Task: estimate the MACE-MPA-0 (machine-learned potential) result for I3PSc2 (space group P4/mmm).
Answer: c44 16.09 GPa, Poisson's ratio from the Hill-averaged bulk and shear moduli 0.243, polycrystalline longitudinal sound velocity 3.993 km/s, S-wave velocity of the polycrystalline material 2.326 km/s and Debye temperature (elastic) 246.0 K